Calculated properties

| crystal | case | functional | remark | QCC C_Q for Zn-67 [MHz] | quadrupole asymmetry parameter η |
|---|---|---|---|---|---|
| amorphous InGaZnO4 | Zn atom (bonded to 4 O; 2.46 Å from the defect) at an O vacancy holding two H (charge +2; as one H on metal and a hydroxyl; the missing O was bonded to 2 In, 1 Ga and 1 Zn; nearest metals Ga at 2.0 Å, In at 2.2 Å, Zn at 2.5 Å, In at 2.5 Å and Zn at 3.2 Å) | DFT (r2SCAN) | such values missed their lab check; a learned potential made the glass | -21.9 | 0.77 |